Computed values

compound & symmetry & system & method & remark & γ$_{surf}$ [J m-2] \\
\hline
MnRuP2 & Pmn21 & (100) surface, 8.9 Å film & GGA-PBE & doubtful: it includes the strain energy of another functional's geometry & 1.8 \\
(001) intermetallic CoCu$_{3}$ surface & Cmcm, No. 63 & thickness t = 7.0 Å & MACE-MPA-0 (machine-learned potential) & - & 1.6 \\